Calculated properties

fluorinated β-Ga2O3 (010) surface with an F coverage of 11.6 nm⁻², ligand transfer F* + Ga(CH3)3 → CH3* + GaF(CH3)2, which hands CH3 to a top Ga atom (originally bonded to 3 F and 2 O), 1.37 nm^2 surface supercell | rev-vdW-DF2//r2SCAN+rVV10 (remark: r2SCAN+rVV10 missed its lab check on barriers; no saddle was found; the barrier from the intact adsorbed state is unknown; the product has a lower form; the surface is metastable, as it has a lower form) | overall activation barrier including product desorption (maximum energy increase from any state to a subsequent one) 2.51 eV